Calculated properties

BEEF-vdW on rev-vdW-DF2 geometries run on pristine (001) facet of monoclinic-phase WO3, ordered monolayer of C6H6O (R-OH → RO* + H*, R = phenyl, H* on a surface anion) (remark: not checked against measurements; a small difference, which magnifies errors; at one density or more, protons moved, so the layer isn't quite the equation's product) finished: reaction energy ΔE_r per molecule inserted into the monolayer (from 1.84 to 3.69 molecules/nm², negative if downhill) = -0.9 eV
harmonic transition-state theory on r²SCAN+rVV10//rev-vdW-DF2 run on the reaction RuH2(PF3)4* → RuH2(PF3)3* + PF3* on Al-terminated RuAl(100) precovered with 13.6 H per nm², 1.61 nm² cell (remark: the same calculation in rev-vdW-DF2 missed its lab check on clean surfaces' barriers; an adsorbed state may be short-lived; it may split as it lands; only an estimate, as no saddle converged; may be too fast, as any rise to the separated fragments isn't counted) finished: log10(k_f/s⁻¹) at 200 °C = 6.9, log10(k_f/s⁻¹) at 300 °C = 8.2, log10(k_f/s⁻¹) at 400 °C = 9.1
DD-PBE0 run on Cl_O in amorphous In-Ga-Zn-O (In:Ga:Zn = 1:3:2), first coordination shell of the O site before defect formation: Ga 1.79 Å, Zn 1.94 Å, Zn 2.10 Å, In 2.41 Å (remark: a learned potential made the glass; not checked against measurements; one site in one model; includes a lasting rearrangement of the glass) finished: Fermi level, counted upwards from the conduction band minimum, at which the ion takes two electrons and parts into a neutral O vacancy and a distant ion (charge +1) = -0.82 eV
r²SCAN+rVV10 run on initially clean rutile GeO2(110) with 0.9 O atoms per nm² each replaced by 2 F atoms, 1.07 nm² surface cell (remark: sensitive to the slab's thickness) finished: initial mean Bader charge of surface Ge later bonded to 1 added F = 2.54 e, mean Bader charge of surface Ge bonded to 1 added F, after modification = 2.61 e, average initial length of the Ge–O back bonds left unbroken by the modification, for surface Ge atoms that bond to 1 added F = 1.907 Å, mean d(Ge–O) of intact back bonds, post-modification, surface Ge with 1 added F = 1.894 Å
r²SCAN ΔSCF on r²SCAN+rVV10 geometries run on bare TiSi2 (001) substrate (C54 phase), C atom (bonded to N and 3 C; C-N 1.44 Å, C-C 1.54 Å) of intact adsorbed W(NtBu)2(NMe2)2, adsorbed at a surface density of 0.64 × 10¹⁴ per cm² (remark: not checked against measurements; the thin slab distorts; the surface is metastable, as it has a lower form; partly dissociated, with a bond stretched by over 18%; a bond of the surface opens) finished: core-level C 1s binding-energy shift (relative to C bonded to N and 3 C in gaseous W(NtBu)2(NMe2)2, after adding the adsorbate-free surface's work function) = -1.03 eV, initial-state part of the C 1s shift (relative to C bonded to N and 3 C in gaseous W(NtBu)2(NMe2)2, after adding the adsorbate-free surface's work function) = 0.60 eV, final-state (screening) part of the C 1s shift (relative to C bonded to N and 3 C in gaseous W(NtBu)2(NMe2)2, after adding the adsorbate-free surface's work function) = -1.63 eV
r²SCAN run on amorphous In-Ga oxide (In:Ga = 3:1), O atom (bonded to 3 In and 1 Ga; to 2 In and 1 Ga without the defect; 3.54 Å from the defect) at interstitial H (charge +1; as a hydroxyl; nearest metals Ga at 2.5 Å, In at 2.5 Å, Ga at 2.7 Å, In at 2.7 Å and Ga at 3.0 Å) (remark: not checked against measurements; a learned potential made the glass; includes a lasting rearrangement of the glass; without the cell's charged background, about 0.2 eV higher per unit of positive charge; with the core hole its sign may differ) finished: O 1s XPS binding energy shift (initial-state approximation) referenced to the mean of all O sites in the defect-free film = 0.35 eV, O 1s binding energy shift in the initial-state approximation, relative to the same atom without the defect = 0.67 eV
HISS run on zinc-blende GaP in F-43m, Ge on P's site, net spin 1 μB at charge 0 and 0 μB at charge -1 finished: generalised configuration coordinate offset ΔQ between the 0 and -1 charge states = 1.91 amu^½ Å, maximum displacement of any atom between the q = 0 and q = -1 geometries = 0.12 Å
r²SCAN+rVV10//rev-vdW-DF2 run on solid Lu(C14H26NO2)3 (C14H26NO2 has SMILES COCCN=C(C=C([O-])C(C)(C)C)C(C)(C)C), hypothetical molecular crystal, P21/c, primitive cell containing 4 f.u., structure prototype: the Er analog (remark: the same calculation in rev-vdW-DF2 missed its lab check on differences between like compounds) finished: electronic energy change on sublimation (no vibrational terms) = 194.3 kJ/mol, sublimation enthalpy at 298 K, estimated as the static lattice energy magnitude minus 2RT = 189.3 kJ/mol
LAK with a full core hole on r²SCAN geometries run on In-Ga-Zn oxide (amorphous, 1:2:1 metal atomic ratio), O atom (of a hydroxyl; neighbours Ga at 1.89 Å (which has 4 O), In at 2.23 Å (6 O); H at 0.975 Å; 0.98 Å from the defect) at interstitial H (charge +1; as a hydroxyl; nearest metals Ga at 2.5 Å, In at 2.7 Å, In at 3.0 Å, Zn at 3.0 Å and Ga at 3.1 Å), spectral broadening 1 eV, measured ZnO peak used as the energy calibration standard (remark: not checked against measurements; a learned potential made the glass) finished: maximum cross-section σ_max of the 1st of 3 O K-edge absorption peaks = 1.53 Mb, maximum cross-section σ_max of O K-edge absorption peak 2 of 3 = 1.17 Mb, oxygen K-edge X-ray absorption cross section at peak 3 of 3 = 0.41 Mb
optB88-vdW//rev-vdW-DF2 run on SiH3SiHSiH3* on Si-terminated NbSi2(10-12) precovered with 13.7 Si*/nm², surface cell area 1.53 nm² (remark: the same calculation in rev-vdW-DF2 missed its lab check on clean surfaces; an adsorbed state may be short-lived; the layer has a lower arrangement that the search missed) finished: adsorption energy penalty vs. the clean surface (positive = weaker binding) = 0.21 eV
HSE run on ferroelectric orthorhombic HfO2, Sc_Hf–Zr_Hf, charge 0, spin 1/2, about C1 symmetry, nucleus: O with 3 Hf at 2.02 to 2.21 Å, 2.59 Å from the atom with the most spin (remark: the electron may be partly the host's own) finished: Fermi contact hyperfine coupling a_iso of ¹⁷O = -12.9 MHz, axial component of the ¹⁷O hyperfine tensor, (A∥ − A_iso)/2 = -13.4 MHz, quadrupolar coupling constant χ of oxygen-17 = 2.06 MHz, asymmetry parameter of the electric-field-gradient (EFG) tensor = 0.66, ∫(ρ↑ − ρ↓) dV over the atom's Voronoi cell = 0.076 electrons, net s-electron spin within the atom's projector augmented-wave sphere = 0.002 electrons
LAK on r²SCAN geometries run on amorphous In-Ga-Zn oxide (In:Ga:Zn = 3:2:1), O atom (bonded to 1 In, 1 Ga and 1 Zn at 1.83 to 2.25 Å), defect-free, quenched sample 4 (remark: such values missed their lab check; a learned potential made the glass) finished: ¹⁷O quadrupole coupling C_Q (eQV_zz/h) = 4.85 MHz
PBEsol on rescaled r²SCAN geometries run on additional F atom in a-Ru70Ta30, in one cell, at the highest saddle of the easiest endless path, with nearby atoms Ru 2.10, Ru 2.19, Ru 2.40, Ta 2.45, Ta 2.46, Ru 2.54 Å away, without zero-point energy (remark: not checked against measurements; a most stable site has a host atom moved to another place, and a lower one may have been missed; for H in metallic glasses such barriers are mostly above the measured ones; a learned potential made the glass) finished: diffusion energy barrier = 2.21 eV
LAK ΔSCF on r²SCAN geometries run on amorphous In-Zn mixed oxide with a molar In-to-Zn ratio of 1:2, O atom (neighbours Zn at 1.86 Å (which has 4 O), In at 2.04 Å (6 O), In at 2.17 Å (5 O); 2.55 Å from the defect) at interstitial H (charge -1; as H on metal; nearest metals In at 1.9 Å, In at 2.0 Å, Zn at 2.8 Å, In at 2.9 Å and Zn at 3.1 Å) (remark: not checked against measurements; a learned potential made the glass; usually not the lowest form at this charge; without the cell's charged background, about 0.2 eV higher per unit of positive charge) finished: E_B(O 1s) − ⟨E_B(O 1s, defect-free film)⟩ = -0.56 eV
r²SCAN+rVV10 run on Ruddlesden-Popper Sr4Ti3O10 with Sr-site Ba substitution (x = 1/2 per formula unit), stress-free, space group Amm2 (remark: not checked against measurements) finished: effective CN of Ba atoms = 12.0, maximum Ba displacement from the ideal position = 0.01 Å, mean titanium–ligand distance = 1.958 Å, shortest Ti bond length = 1.934 Å, effective CN of Ti atoms = 6, maximum Ti displacement from the ideal position = 0.08 Å
r²SCAN run on amorphous In-Zn mixed oxide with a molar In-to-Zn ratio of 1:5, O atom (bonded to 1 In and 3 Zn; 2.41 Å from the defect) at interstitial H (charge -1; as H on metal; nearest metals Zn at 1.6 Å, Zn at 1.6 Å, Zn at 2.6 Å, Zn at 2.7 Å and Zn at 2.9 Å) (remark: not checked against measurements; a learned potential made the glass; the structure isn't a minimum in HSE06; usually not the lowest form at this charge; includes a lasting rearrangement of the glass; without the cell's charged background, about 0.2 eV higher per unit of positive charge; with the core hole its sign may differ) finished: O 1s XPS binding energy shift (initial-state approximation) referenced to the mean of all O sites in the defect-free film = 0.11 eV, O 1s binding energy shift in the initial-state approximation, relative to the same atom without the defect = -0.12 eV
HSE run on wurtzite BeO in P63mc, Rh_Be defect (remark: a charge may not be stable; the carriers may be the host's own) finished: most positive thermodynamically stable charge state = 3 e
HISS run on As vacancy near the interface of In0.5Ga0.5As strained in-plane to the InP(001) lattice, 9.6 Å into In0.5Ga0.5As from interface 2, local environment 2 Ga + 2 In (remark: one site in one model; one charge is only metastable; the defect moves or rebonds away from this site; not converged with the cell's size; the same calculation in HSE06 missed its lab check) finished: (-1/-3) charge transition level above the VBM of In0.5Ga0.5As = 1.26 eV, (-2/-3) charge transition level above the VBM of In0.5Ga0.5As = 1.12 eV
HSE06-D3(BJ)//r²SCAN+rVV10 run on β-Si3N4(0001) with 6.0 NH2 and 6.0 NH per nm², reaction N-SiH2(SiH3)* + NH3 → N-SiH2(NH2)* + SiH4 (co-reactant's ligand exchange; following N-H* + Si3H8 → N-SiH2(SiH3)* + SiH4; the grafted Si is bonded to one NH of the surface), 1.50 nm² cell (remark: r2SCAN+rVV10 missed its lab check on barriers) finished: energy barrier relative to the adsorbed reactants = 1.14 eV, energy of the activated complex with the isolated reactants taken as zero = 0.80 eV, reverse barrier height measured from the adsorbed product state = 1.47 eV, overall E_a (max. rise from any state to a later state, incl. desorption) = 1.14 eV
LAK on r²SCAN geometries run on amorphous In-Ga mixed oxide with a molar In-to-Ga ratio of 2:1, Ga atom (neighbours O at 1.89, 1.95, 1.97 and 1.98 Å; H at 1.65 Å; nearest metal Ga at 3.10 Å; 1.65 Å from the defect) at an O vacancy holding one H (charge +1; as H on metal; the missing O was bonded to 1 In and 2 Ga; nearest metals In at 1.6 Å, Ga at 1.9 Å, Ga at 3.2 Å, In at 3.2 Å and Ga at 3.3 Å) (remark: such values missed their lab check; a learned potential made the glass; includes a lasting rearrangement of the glass; the sign means little, as η is near 1) finished: ⁷¹Ga quadrupole coupling constant (C_Q) = 9.8 MHz, EFG tensor asymmetry = 0.92
TASK on r²SCAN geometries run on cubic ZnS (F-43m) with Al on 6.25% of the Zn sites (1.6×10²¹ cm⁻³), periodic array of neutral dopants, at the undoped r2SCAN lattice, no spin-orbit coupling (remark: not checked against measurements; the sampled k-points may miss some valleys) finished: Fermi level relative to the conduction band minimum of the undoped host at the same electron concentration with a jellium background = 0.990 eV
r²SCAN run on amorphous In-Zn mixed oxide with a molar In-to-Zn ratio of 5:1, 60 In atoms, defect-free, melt-quenched sample 5 (remark: not checked against measurements; a learned potential made the glass) finished: rms deviation of per-atom initial-state In 1s shifts from their mean = 0.26 eV, minimum minus mean In 1s binding energy in the initial-state approximation = -0.73 eV, max. initial-state In 1s BE shift (vs. the mean of these In atoms) = 0.71 eV
GGA-PBEsol run on OH-terminated α-cristobalite SiO2(101) with 4.9 single Si-OH groups per nm², band of the O-H stretch of weakly hydrogen-bonded OH bonded to Si (one mode per cell) at the reacting site before the step O-Ru(C5H5)* + H2O → O-Ru(OH)* + CpH (earlier: RuCp2 binds at O-H and loses Cp as CpH), cell area 1.6 nm² (remark: not checked against measurements; rough, from few k-points) finished: I_IR per cell (in-plane, x + y) = 600 km/mol
r²SCAN on HSE06 geometries run on antiferrodistortive TiSrO3, Co_Ti defect, Q = -1, S = 2, ~C1 (remark: the ground state is unsure; some of the distortion may be the host's own) finished: sum of Co atomic spin populations = 3.05 electrons, sum of O atomic spin populations = 0.87 electrons, sum of Sr atomic spin populations = -0.01 electrons, sum of Ti atomic spin populations = 0.09 electrons
HSE06 on r²SCAN+rVV10 geometries run on wurtzite-type GaN with lithium substituted on 8.33% and hafnium on 16.7% of the cation sites, no applied stress, one quasirandom Ga36Hf8Li4N48 supercell, lowest-energy route found for polarity inversion of 48 f.u., path unconstrained (remark: not checked against measurements) finished: ΔE_sw (switching barrier) = 73.6 meV per formula unit
r²SCAN+rVV10 run on rhombohedral Bi3SbTe6 in R-3m, Mo_i defect, chemically ordered alloy (remark: this charge state isn't settled) finished: Bader charge of the Mo atom in charge state +2 = 0.79 e, Bader charge of the Mo atom in charge state +1 = 0.73 e, Bader charge of the Mo atom in charge state 0 = 0.56 e
r²SCAN+rVV10 run on ruthenium (0001) surface, bare before adsorption, with 1.3 × 10¹⁴ I atoms/cm² adsorbed, reaction I(g) → I(surface), 0.76 nm² surface cell (remark: this method missed its lab check) finished: mean differential reaction energy over the range from zero to this coverage = -3.80 eV
PBEsol on rescaled r²SCAN geometries run on cubic AlNi in Pm-3m, C-O pair (both atoms off-center substitutionals on Ni sites), CsCl prototype, supercell of 108 sites, d = 5.20 Å, d_site = 4.96 Å, no host neighbours in common, C next to 1 Ni and 4 Al, O next to 4 Al and 1 Ni (remark: not checked against measurements; the lone C has another site of nearly the same energy; may include binding to the vacancies beside the guests) finished: binding energy E_b (positive values indicate an attractive interaction) = 0.074 eV
ωB97M-V with measured sublimation enthalpies and rev-vdW-DF2's formation energy of the solid run on reaction 11/3 AlH3(N(CH3)3)(g) + 1/2 [NiCl2]2(g) → NiAl3(s) + 2/3 AlCl3(g) + 11/3 N(CH3)3(g) + 11/2 H2(g) (remark: this method missed its lab check) finished: change in enthalpy on reaction, ΔH, at 298 K = -3.69 eV
PBEsol with a finer k-mesh on r²SCAN+rVV10 geometries run on shorted metal-ferroelectric-metal structure of Pca2_1 Hf0.5Zr0.5O2(001) with Mo(110) as top and bottom electrodes, 8 cation planes thick, ordered alloy, bcc Mo strained to fit the film, single domain, polarization counted from cubic fluorite, with Sn in place of all the outermost cations at its top interface, at the top electrode (remark: the same calculation in r2SCAN+rVV10 missed its lab check; an interface reacted; includes any change in the interface's bonding) finished: ΔΦ_B for electrons (P away from electrode − P toward electrode) = 0.60 eV
HSE06-D3(BJ)//r²SCAN+rVV10 run on MgF2(110), ligand transfer F* + HBr → Br* + HF, which hands Br to a top Mg atom (originally bonded to 5 F), 1.58 nm² cell (remark: not checked against measurements) finished: adsorption energy of the reactant in the initial state, negative when bound = -0.83 eV
HISS run on Si dangling bond (backed by two O and one Si) with P in place of the Si near the interface of SiO2 on Si(111), in the amorphous SiO2, 1.4 Å away from interface 1 (remark: one site in one model; shallow levels aren't counted) finished: q for all E_F within the Si band gap = 0.00 e